Simulation summary

crystal	case	theory	remark	result
CdTe	substitutional lead on the cadmium site (Pb_Cd), charge 0, atom: Cd with 4 Te at 2.83 to 2.84 Å, 4.7 Å from the defect	PBEsol ΔSCF on r2SCAN geometries	such values missed their lab check, which had only other elements	binding-energy shift of the Cd 3d photoemission peak from its position in the defect-free material 0.00 eV
single Ag atom adsorbed at an A-type, square-microfaceted step of Zn(0001)	-	transition-state theory on PBEsol with r2SCAN+rVV10's prefactor	the same calculation in r2SCAN+rVV10 missed its lab check on barriers; only a scale, as the barrier is under 3 kT	Γ_hop per path on the terrace at 25 °C 1.2e+12 s⁻¹; Γ_hop per path on the terrace at 100 °C 1.2e+12 s⁻¹; Γ_hop per path on the terrace at 250 °C 1.2e+12 s⁻¹; Γ_hop per path on the terrace at 400 °C 1.3e+12 s⁻¹
As dangling bond (back-bonds to one As, one Ga and one In) near Al2O3 on In0.5Ga0.5As(001) with an As-terminated surface	1.4 Å into the In0.5Ga0.5As from interface 2, the lower As-terminated (001) face of In0.5Ga0.5As against Al2O3, total charge 0, reaction: among the atoms of As-H + HF, a step that breaks As-H, As-H and Al-F and forms As-F and H-H	HISS	one path at one site in one model; an end point may not be fully relaxed; the path dips below its end; not checked against measurements	relative energy of the final state (zero = neutral passivated site alone + HF gas) 0.75 eV
shorted FeCAP made of (001)-oriented Pca21 Hf0.5Zr0.5O2 and Mo(110) electrodes	film 8 cation planes thick, ordered alloying, bcc Mo at the film's in-plane lattice constant, sharp monodomain, cubic fluorite reference for P, Ta monolayer substituting the top electrode's film-side first plane, polarization pointing from the top interface toward the bottom	LDA on r2SCAN+rVV10 geometries	not checked against measurements	out-of-plane internal field E_int in the film (positive if parallel to the polarization) 1.0 MV/cm